We ran HSE06-D3(BJ)//r2SCAN+rVV10 on the reaction Ru(PhEt)(Et-chd·H)* + H2 → Ru(Et-chd·H)(H2)* + PhEt (with further changes of bonds) on amorphous Al2O3 with 7.2 OH per nm², carrying the product of O-H* + Ru(PhEt)(Et-chd) → O-Ru(PhEt)(Et-chd·H)* (1.11 nm² cell) (remark: not checked against measurements; one patch of a glass that a learned potential made; other bonds change too; the slab has a lower form) and found that its reaction energy (from the separated reactants to the separated products) is -0.02 eV.

When the etch step *HfBr2 + HBr(g) → *HfBr2-Br + H (on 1 O) (HBr splitting its H-Br bond; once the site has reacted with 2 HBr) on bare monoclinic HfO2(001) (1.06 nm² cell) is calculated with r2SCAN+rVV10 (remark: not checked against measurements; other bonds change too; the product isn't quite the equation's; the surface is metastable, as it has a lower form), the reaction energy (from the separated reactants to the product) is -1.42 eV.

We ran RPBE//rev-vdW-DF2 on the reaction CH3Cl* → CH3* + Cl* on Mo(111) (remark: not checked against measurements) and found that its reaction energy (each species adsorbed separately) is -2.04 eV.

We ran ωB97M-V//r2SCAN+rVV10 on the reaction C4H7O2* + H* → nPrCOOH at a full inhibitor layer of butanoic acid (bound by nPrCOOH + NH2* → C4H7O2* + NH3; 4.3 per nm²) on amorphous Si3N4 with surface densities of 4.3 NH2 and 4.3 NH per nm² (1.16 nm² surface unit cell) (remark: r2SCAN+rVV10 missed its lab check on layers' densities and losses; its edge-sharing tetrahedra may be unusually reactive; one patch of a glass that a learned potential made; the slab has a lower form) and found that its reaction energy (to the adsorbed products) is 2.63 eV, its reaction energy (to the separated products) is 4.50 eV and its desorption energy of the gaseous product is 1.87 eV.